γ-yttrium pyrosilicate in P2₁/c, interstitial H by HSE06 → (+1/−1) CTL above the VBM 4.33 eV, (+1/−1) CTL below the CBM 2.40 eV
Mg(TiₓCr₁₋ₓ)₂O₄ (x = 0.75) in P1, chemically disordered alloy by r2SCAN+U → mean magnitude of m_s(Ti) inside atomic spheres 0.66 μ_B, mean magnitude of m_s(Cr) inside atomic spheres 2.41 μ_B